Calculated properties

| Formula | Space group | Case | Method | Remark | Result |
|---|---|---|---|---|---|
| Pd₂Te₃ | R-3m | - | r2SCAN+rVV10 | - | total DOS at the Fermi energy calculated with SOC 0.52 per eV per atom |
| ferrobustamite (Ca₅FeO₁₈Si₆) | - | - | r2SCAN+U | - | ΔHf -3.22 eV atom⁻¹ |
| BaO₆Pt₂(10-12) slab | P-31m | terminated by O over Pt | r²SCAN | - | Pt magnetic moment (topmost sites, within atomic spheres) 0.68 μ_B |
| Cu₅O₁₃Sc₅(2 1 1) slab | P1 | terminated by O over O and 3 O, from the bulk band edges | HSE | - | CBM depth below vacuum 4.91 eV |
| 3C-carborundum | - | Sbᵢ migration, q = +3 | HSE | r2SCAN's barrier changed by -0.59 eV from the smaller supercell to the larger, so it may not be converged in the cell's size; In r2SCAN a form with the displaced host atom further from the guest, or the host further rearranged, lies up to 0.5 eV below the lowest compact form | E_mig for 3D diffusion 3.59 eV |
| Mg2BrCl3 | R-3m | Se on Br's site | r2SCAN+rVV10 with HSE06 band edges | further charges may be stable | N_unpaired (q = +3) 0.00; N_unpaired (q = +1) 0.00; N_unpaired (q = 0) 1; N_unpaired (q = -1) 0.00 |
| Cd₂O₁₇P₆ | P2₁/c | Li interstitial defect, in the growth that favours it most | r2SCAN with HSE06 band edges | further charges may be stable; By its imaginary polar vibration the perfect crystal would distort at 0 K, and these numbers are for the undistorted form | ΔEf(q = +1) with the Fermi energy at the VBM -2.69 eV |
| AgMg2GaTe4 | I-42m | Ni on Mg's site | r2SCAN+rVV10 with HSE06 band edges | - | N_unpaired (q = +1) 3; N_unpaired (q = 0) 2; N_unpaired (q = -1) 1 |